When RaCoO$_2$Br [Cmcm] is calculated with r2SCAN+U, the distance to the next valence band of its spin is 0.45 eV.
We ran r2SCAN+rVV10 on KHgRuCl$_6$ [P312] and found that its distance to the next valence band of its spin is 0.06 eV.